Calculations on a C atom (bonded to O and 2 C; one of 2 alike) of intact adsorbed acetylacetone (enol) on α-Al₂O₃ with a hydroxylated (11̄02) facet carrying terminal OH at 4.1 nm⁻² and bridged OH at 4.1 nm⁻² (adsorption density 0.82 nm⁻²) with HSE06 ΔSCF on r2SCAN+rVV10 geometries (remark: at best metastable, as a reacted form is lower; less sure, as electrons probably drifted into a level that the hole pulls down) yield a C 1s BE (vs. E_vac of the adsorbate-free surface, one-point calibration to experiment) of 292.81 eV.

Calculations on a C atom (bonded to H, 2 C and Hf) of intact adsorbed HfCp(NMe2)3 on bare (0001) β-Si₃N₄ (adsorption density 0.67 nm⁻²) with PBEsol ΔSCF on r2SCAN+rVV10 geometries (remark: its lab check passed, but had no case like this; the surface is metastable, as it has a lower form; partly dissociated, with a bond stretched by over 18%; at best metastable, as a reacted form is lower; less sure, as electrons probably drifted into a level that the hole pulls down) yield a C 1s BE (vs. E_vac of the adsorbate-free surface, one-point calibration to experiment) of 289.89 eV.

Calculations on a C atom (bonded to 2 H, N and C; one of 4 alike) of intact adsorbed Hf(NEtMe)4 on amorphous SiO2 with 4.1 F per nm² (coverage 0.69 per nm²) with r2SCAN ΔSCF on r2SCAN+rVV10 geometries (remark: its lab check passed, but had no case like this; one small patch, and a learned potential made the glass; the surface is metastable, as it has a lower form) yield a C 1s BE (vs. E_vac of the adsorbate-free surface, one-point calibration to experiment) of 291.30 eV.

With RPBE ΔSCF on r2SCAN+rVV10 geometries, we obtain for a C atom (bonded to 3 H and C; one of 6 alike) of intact adsorbed SiH2(NHtBu)2 on clean (010)-oriented NiSi surface (Pnma convention, b shorter than a and c) (adsorption density 0.44 nm⁻²) (remark: its lab check passed, but had no case like this; the thin slab distorts; the surface is metastable, as it has a lower form; the hole is probably overscreened in this small cell) a C 1s core-level binding energy relative to E_F (calibrated against one experimental peak) of 285.60 eV.

Calculations on a C atom (in CO; bonded to O, and to 3 Cu of the surface) of the adsorbed product of the step CCTBA → CO* + C11H10Co2O5* (CCTBA dissociates at its Co-C bond) on clean Cu(111) surface (adsorption density 1.14 nm⁻²) with PBEsol ΔSCF on r2SCAN+rVV10 geometries (remark: its lab check passed, but had no case like this; the product may have lower forms) yield a C 1s core-level binding energy relative to E_F (calibrated against one experimental peak) of 285.76 eV.

With HSE06 ΔSCF on r2SCAN+rVV10 geometries, we obtain for a C atom (in CH3AlCl; bonded to 3 H and Al) of reacted AlMe2Cl (split into CH3AlCl (on Ge and Si) and CH3 (on Si)) on pristine Si₀.₅Ge₀.₅(100) with buckled dimers in a p(2×2) arrangement (adsorption density 0.82 nm⁻²) (remark: its lab check passed, but had no case like this; one random arrangement of the alloy; other products may be lower) a C 1s BE (vs. E_vac of the adsorbate-free surface, one-point calibration to experiment) of 288.88 eV.

Calculations on a C atom (bonded to 3 H and C) of intact adsorbed Si(nPr)(OMe)3 on clean Ru(0001) surface (adsorption density 0.63 nm⁻²) with r2SCAN ΔSCF on r2SCAN+rVV10 geometries (remark: its lab check passed, but had no case like this) yield a C 1s core-level binding energy relative to E_F (calibrated against one experimental peak) of 284.51 eV.

With PBEsol ΔSCF on r2SCAN+rVV10 geometries, we obtain for a C atom (in C6MoO5; bonded to Mo, and to 2 Si and 2 Ti of the surface) of reacted Mo(CO)6 (split into C6MoO5 (on Si and Ti) and O (on Si and Ti)) on bare C54-phase TiSi₂(001) (adsorption density 0.64 nm⁻²) (remark: its lab check passed, but had no case like this; the thin slab distorts; the surface is metastable, as it has a lower form; other products may be lower) a C 1s core-level binding energy relative to E_F (calibrated against one experimental peak) of 283.12 eV.